Simulation summary

A-type Gd$_{2}$O$_{3}$, -1.5% uniaxial strain along [1-100]
functional: PBEsol
min. optical phonon freq. at Γ (imag. as negative): 102.9 cm⁻¹

Ca$_{2}$ZrTiO$_{6}$ [#99]
functional: PBEsol
min. optical phonon freq. at Γ (imag. as negative): 39.43 cm⁻¹

Hg$_{2}$ZnTe$_{3}$ [#44]
functional: PET-OMAD-S+D3(BJ) (machine-learned potential)
min. optical phonon freq. at Γ (imag. as negative): 16.80 cm⁻¹

Pb$_{2}$SnTiO$_{6}$ [#99]
functional: PBEsol
min. optical phonon freq. at Γ (imag. as negative): 28.88 cm⁻¹
average high-frequency dielectric constant: 6.416
n$_{∞}$ (orientational average): 2.533
optical birefringence (extraordinary minus ordinary): -0.085

Al$_{2}$NP [#160], -0.8% uniaxial strain along [1-100]
functional: r²SCAN+D3(BJ)-ATM
min. optical phonon freq. at Γ (imag. as negative): 160.2 cm⁻¹

Sr$_{2}$ScTaO$_{6}$ [#123]
functional: SevenNet-l3i5+D3(BJ) (machine-learned potential)
min. optical phonon freq. at Γ (imag. as negative): -52.49 cm⁻¹

4H-SiC, +2.4% uniaxial strain along [1-100], other dimensions held
functional: Vashishta (force field)
min. optical phonon freq. at Γ (imag. as negative): 180.1 cm⁻¹

CaZrAg$_{2}$Pb$_{2}$ [#189]
functional: PBE
min. optical phonon freq. at Γ (imag. as negative): 13.35 cm⁻¹

α-Ga2O3 [R-3c]
functional: SevenNet-0 (machine-learned potential)
min. optical phonon freq. at Γ (imag. as negative): 135.9 cm⁻¹

HfZr$_{3}$O$_{8}$ [#111], -2% biaxial strain in the (110) plane
functional: PBEsol
remark: doubtful
min. optical phonon freq. at Γ (imag. as negative): 54.90 cm⁻¹

TiCo [Pm-3m], -3% biaxial strain in the (001) plane
functional: MEAM (force field)
remark: not the ground state
min. optical phonon freq. at Γ (imag. as negative): 294.0 cm⁻¹

Nb3Mo3Co7 [R3m]
functional: MACE-MPA-0 (machine-learned potential)
min. optical phonon freq. at Γ (imag. as negative): 79.07 cm⁻¹

Mg$_{2}$GeSiN$_{4}$ [#7]
functional: LDA
min. optical phonon freq. at Γ (imag. as negative): 183.7 cm⁻¹

hexagonal CdS, +2.25% shear strain between [0001] and [1-100]
functional: PBEsol
min. optical phonon freq. at Γ (imag. as negative): 41.83 cm⁻¹

Cu$_{3}$Zn$_{3}$P$_{4}$ [#215]
functional: PET-OMAD-S (machine-learned potential)
min. optical phonon freq. at Γ (imag. as negative): 61.36 cm⁻¹

MgZnO$_{2}$ [#31], -2.4% uniaxial strain along [001], other dimensions held
functional: rigid-ion Morse (force field)
min. optical phonon freq. at Γ (imag. as negative): 66.13 cm⁻¹

Sc$_{2}$GaAl$_{3}$N$_{6}$ [#8]
functional: MACE-MPA-0 (machine-learned potential)
min. optical phonon freq. at Γ (imag. as negative): 94.61 cm⁻¹

NaGa$_{4}$ [#139], -1.2% biaxial strain in the (001) plane
functional: PBEsol
min. optical phonon freq. at Γ (imag. as negative): 61.38 cm⁻¹

TaAl [P4/mmm]
functional: PBEsol
min. optical phonon freq. at Γ (imag. as negative): 218.4 cm⁻¹

GaAlPSb [#25]
functional: SevenNet-0 (machine-learned potential)
min. optical phonon freq. at Γ (imag. as negative): 82.36 cm⁻¹

Ru$_{2}$GeSi [#31]
functional: PET-OMat-S (machine-learned potential)
min. optical phonon freq. at Γ (imag. as negative): 110.7 cm⁻¹

NbRuMo$_{2}$ [#225]
functional: PBEsol
min. optical phonon freq. at Γ (imag. as negative): 80.26 cm⁻¹

TiV2NbO8 [Cmmm]
functional: PET-OMat-S (machine-learned potential)
min. optical phonon freq. at Γ (imag. as negative): -942.4 cm⁻¹

vacancy-ordered double perovskite Cs$_{2}$PdCl$_{6}$, on the lattice of Cs2PdBr6
functional: PBEsol
min. optical phonon freq. at Γ (imag. as negative): 37.93 cm⁻¹